Simulation summary

CCSD(T)//ωB97X-D3(BJ) run on the gas-phase protolysis Pt(CH3)2(CO)2 + HCOOH → Pt(HCOO)(CH3)(CO)2 + CH4 (remark: the same calculation in ωB97M-V missed its lab check on activation energies; its basis overbinds saddles with such heavy atoms, so the barrier is probably too low) finished: activation enthalpy ΔH‡ at 298 K for the singlet pathway from isolated reactants = 113.5 kJ mol⁻¹
DFT (r2SCAN) run on MoSi2 (P6222), C40 structure, in tension along [0001], other stresses relaxed (remark: treated as a metal, though r2SCAN gives it a small gap) finished: transverse strain ε⊥ orthogonal to [2-1-10] and the load under an applied tensile strain of 1% = -0.2 %, transverse strain ε⊥ orthogonal to [2-1-10] and the load under an applied tensile strain of 2.5% = -0.6 %, transverse strain ε⊥ orthogonal to [2-1-10] and the load under an applied tensile strain of 5% = -1.1 %, transverse strain ε⊥ orthogonal to [2-1-10] and the load under an applied tensile strain of 7.5% = -1.6 %, transverse strain ε⊥ orthogonal to [2-1-10] and the load under an applied tensile strain of 10% = -2.0 %, transverse strain ε⊥ orthogonal to [2-1-10] and the load under an applied tensile strain of 12.5% = -2.4 %
LAK with a full core hole on r²SCAN geometries run on amorphous ternary oxide containing gallium and zinc in a mole ratio of 2 to 1, O atom (neighbours Ga at 1.86 Å (which has 4 O), Ga at 1.87 Å (4 O), Ga at 1.88 Å (4 O)), defect-free, quenched sample 8, 1 eV broadening, energy scale calibrated to ZnO's measured peak (remark: not checked against measurements; a learned potential made the glass) finished: O K-edge absorption intensity at the top of peak 1 of 2 (as a cross section) = 1.15 Mb, O K-edge XANES peak height (absolute cross section, 2nd of 2 peaks) = 0.41 Mb
HSE06 on r²SCAN geometries run on amorphous ternary oxide containing indium and zinc in a mole ratio of 1 to 5, O atom (bonded to 4 Zn; 3.26 Å from the defect) at an O vacancy (charge 0; the missing O was bonded to 2 In and 2 Zn; nearest metals In at 1.2 Å, Zn at 2.0 Å, In at 2.5 Å, Zn at 2.7 Å and Zn at 3.6 Å) (remark: such values missed their lab check; a learned potential made the glass) finished: oxygen-17 quadrupolar coupling C_Q = 1.79 MHz